Computed values

We ran RPBE on the (112) surface of CeThSi4 (I-4m2) (remark: on (112), next to Ce, Si and Th) and found that its barrier to splitting gaseous N2 in RPBE is 1.14 eV.

We ran RPBE on the (0001) face of Rh$_3$Ca$_2$Si (R$\bar{3}$m) (remark: on (0001), next to Ca and Rh) and found that its barrier to splitting gaseous N2 in RPBE is 1.01 eV, its barrier to splitting adsorbed N2 in RPBE is 1.36 eV and its transition-state energy for splitting N2 in RPBE is 1.01 eV.

We ran RPBE on the (010) face of Re$_2$TaB (Cmcm) (remark: on (010)) and found that its barrier to splitting gaseous N2 in RPBE is 0.00 eV.

When the (100) face of dititanium carbide (Fd$\bar{3}$m) is calculated with RPBE (remark: on (100)), the barrier to splitting gaseous N2 in RPBE is 0.00 eV.

When the (10$\bar{1}$0) face of V$_2$Sc$_3$Si$_3$ (P6$_3$/mcm) is calculated with RPBE (remark: on the Sc side of (10−10), with the saddle 1.38 eV below the gas), the barrier to splitting gaseous N2 in RPBE is 0.00 eV.

When the (10$\bar{1}$1) face of Hf$_4$N$_3$ (R3m) is calculated with RPBE (remark: on the first side of (10−11), with the saddle 2.65 eV below the gas), the barrier to splitting gaseous N2 in RPBE is 0.00 eV.

When the (111) face of PtW (Fd$\bar{3}$m) is calculated with RPBE (remark: on the W3Pt side of (111), nearest to W), the barrier to splitting gaseous N2 in RPBE is 0.05 eV.

We ran RPBE on the (122) face of Mn$_3$Mo$_3$B$_4$ (Amm2) (remark: on the MoB side of (122), next to Mn and Mo) and found that its barrier to splitting gaseous N2 in RPBE is 0.69 eV.

When the (010) face of Ti$_6$Ge$_5$ (Ibam) is calculated with the study of a molecule's splitting in DFT (RPBE, on a path from the gas that only a learned potential relaxed) (remark: on (010)), the barrier to splitting gaseous N2 in RPBE is 0.00 eV.

We ran RPBE on the (101) face of PtIr$_2$Ru$_2$B$_5$ (Imm2) (remark: on the Pt side of (101), next to B and Ru) and found that its barrier to splitting gaseous N2 in RPBE is 2.43 eV.

When the (10-14) surface of HfTiC2 (R-3m) is calculated with RPBE (remark: on (10−14), next to C, Hf and Ti), the barrier to splitting gaseous N2 in RPBE is 2.05 eV, the barrier to splitting adsorbed N2 in RPBE is 2.16 eV and the transition-state energy for splitting N2 in RPBE is 2.05 eV.

When the (011) face of Mo$_4$N$_3$ (Imm2) is calculated with RPBE (remark: on the first side of (011), with the saddle 0.55 eV below the gas), the barrier to splitting gaseous N2 in RPBE is 0.00 eV.

When the (114) surface of Sc12ZrAl3 (P4/mmm) is calculated with RPBE (remark: on (114), with the saddle 2.82 eV below the gas), the barrier to splitting gaseous N2 in RPBE is 0.00 eV.

We ran RPBE on the (001) face of Y$_3$Ge$_5$ (Fdd2) (remark: on the second side of (001), next to Ge and Y) and found that its barrier to splitting gaseous N2 in RPBE is 1.48 eV and its energy of N2's fragments side by side in RPBE is 0.01 eV.

When the (210) face of GaFeMn (Pnma) is calculated with RPBE (remark: on (210), next to Fe, Ga and Mn), the barrier to splitting gaseous N2 in RPBE is 1.53 eV, the transition-state energy for splitting N2 in RPBE is 1.53 eV and the energy of N2's fragments side by side in RPBE is -0.02 eV.

When the (112) face of Cu$_2$LaGe$_2$ (I4/mmm) is calculated with RPBE (remark: on (112), next to Cu, Ge and La), the barrier to splitting gaseous N2 in RPBE is 2.68 eV, the barrier to splitting adsorbed N2 in RPBE is 2.77 eV and the transition-state energy for splitting N2 in RPBE is 2.628 eV.